Task: estimate the r²SCAN result for ZrAu2Ga(110) surface in Fm-3m (4.6 Å thin film).
Answer: work function Φ 4.30 eV

Task: estimate the GGA-PBEsol result for a (001)-oriented film of LaAuIn (thickness ≈ 12 Å, indices referred to the ordered cell, Ca substituted for the outermost La).
Answer: work function Φ 3.07 eV

Task: estimate the r²SCAN+rVV10 result for ZrNi4P2(001) surface in P4_2/mnm (3.5 Å thin film).
Answer: work function Φ 4.59 eV

Task: estimate the r²SCAN+SOC result for L12 YPd3(111) surface (4.7 Å thin film) (remark: doubtful).
Answer: work function Φ 3.92 eV